Computed values

Task: estimate the r2SCAN+rVV10 result for Ni_4/NiAl(110) (clean surface) (most favorable stacked or standing-up configuration).
Answer: shortest Ni-Ni distance in the cluster 2.26 angstrom, distance to the nearest surface Ni atom 2.37 angstrom, cluster net charge from Bader analysis -0.99 e, ms of the cluster (Hirshfeld, net) 3.3 Bohr magnetons and adhesion energy from a single-point free-cluster reference at the supported geometry (positive if bound) 7.90 eV

Task: estimate the r2SCAN+rVV10 result for Ni_4/graphene (most stable flat-lying geometry).
Answer: shortest Ni-Ni distance in the cluster 2.20 angstrom, distance to the nearest surface C atom 1.95 angstrom, cluster net charge from Bader analysis 0.77 e, ms of the cluster (Hirshfeld, net) 2.2 Bohr magnetons and adhesion energy from a single-point free-cluster reference at the supported geometry (positive if bound) 1.82 eV

Q: What does r2SCAN+rVV10 give for a 5-atom nickel cluster on oxygen-covered Ru(0001) (1/4 monolayer, hcp hollows, 2×2) (most favorable stacked or standing-up configuration) (remark: the slab's magnetism may be an artefact)?
A: The shortest Ni-Ni distance in the cluster is 2.26 angstrom, the distance to the nearest surface O atom is 1.92 angstrom, the cluster net charge from Bader analysis is 0.90 e, the ms of the cluster (Hirshfeld, net) is 4.2 Bohr magnetons and the adhesion energy from a single-point free-cluster reference at the supported geometry (positive if bound) is 9.46 eV.

Task: estimate the r2SCAN+rVV10 result for 2-atom Ni cluster on α-SiO2(101) (cristobalite) with a surface F density of 4.9 nm⁻² (most stable flat-lying geometry) (remark: the flat form isn't level).
Answer: shortest Ni-Ni distance in the cluster 2.21 angstrom, distance to the nearest surface F atom 1.98 angstrom, cluster net charge from Bader analysis 0.50 e, ms of the cluster (Hirshfeld, net) 2.0 Bohr magnetons and adhesion energy from a single-point free-cluster reference at the supported geometry (positive if bound) 1.10 eV

Q: What does r2SCAN+rVV10 give for Ni2 cluster on H-terminated Si(111) (one H per top Si atom) (minimum-energy geometry found, adsorbate–surface reaction allowed) (remark: it reacts with the surface, and a lower structure may well be missing)?
A: The shortest Ni-Ni distance in the cluster is 2.56 angstrom, the distance to the nearest surface H atom is 1.65 angstrom, the cluster net charge from Bader analysis is -0.33 e, the ms of the cluster (Hirshfeld, net) is 0.0 Bohr magnetons and the adhesion energy from a single-point free-cluster reference at the supported geometry (positive if bound) is 5.87 eV.

Task: estimate the r2SCAN+rVV10 result for Ni_2 cluster adsorbed on a freestanding MoS2 monolayer with a top-side S vacancy concentration of 1/16 (most stable flat-lying geometry).
Answer: shortest Ni-Ni distance in the cluster 2.26 angstrom, distance to the nearest surface S atom 2.17 angstrom, cluster net charge from Bader analysis 0.20 e, ms of the cluster (Hirshfeld, net) 0.0 Bohr magnetons and adhesion energy from a single-point free-cluster reference at the supported geometry (positive if bound) 5.36 eV

Q: What does RPBE give for Ni_6 cluster adsorbed on Co(0001) (most stable flat-lying geometry)?
A: The shortest Ni-Ni distance in the cluster is 2.45 angstrom, the distance to the nearest surface Co atom is 2.37 angstrom, the cluster net charge from Bader analysis is -0.33 e, the ms of the cluster (Hirshfeld, net) is 5.1 Bohr magnetons and the adhesion energy from a single-point free-cluster reference at the supported geometry (positive if bound) is 10.43 eV.

Task: estimate the r2SCAN+rVV10 result for Ni_3 cluster adsorbed on Ta(110) (most stable flat-lying geometry).
Answer: shortest Ni-Ni distance in the cluster 2.60 angstrom, distance to the nearest surface Ta atom 2.42 angstrom, cluster net charge from Bader analysis -1.77 e, ms of the cluster (Hirshfeld, net) 0.0 Bohr magnetons and adhesion energy from a single-point free-cluster reference at the supported geometry (positive if bound) 11.72 eV